Computed values

[r²SCAN] zincblende aluminum arsenide, vanadium substitutional on aluminum, neutral defect with 2 unpaired electrons: d(V–As) for the 4 closest As atoms = 2.48 Å, V–As bond-stretching force constant (4 nearest As neighbours) = 6.7 eV/Å²